{"formula": "monoclinic zirconia", "sg": "P2_1/c", "case": "fluorine-scandium pair (F_O–Sc_Zr), charge +1, spin 1/2, on the O site with 3 Zr at a mean 2.09 Å, about C1 symmetry, nucleus: Sc with 6 O at 2.08 to 2.22 Å and 1 F at 2.19 Å, part of the defect, 2.16 Å from the atom with the most spin", "xc": "r2SCAN on HSE06 geometries", "remark": "not checked against measurements", "scandium-45 quadrupole coupling constant (QCC) [MHz]": -16.4}
{"formula": "monoclinic hafnium oxide", "sg": "P2_1/c", "case": "scandium-tantalum pair (Sc_Hf–Ta_Hf), charge -1, spin 1/2, about C1 symmetry, nucleus: Sc with 7 O at 2.06 to 2.34 Å, part of the defect, 3.25 Å from the atom with the most spin", "xc": "PBEsol on HSE06 geometries", "remark": "not checked against measurements", "scandium-45 quadrupole coupling constant (QCC) [MHz]": -8.33}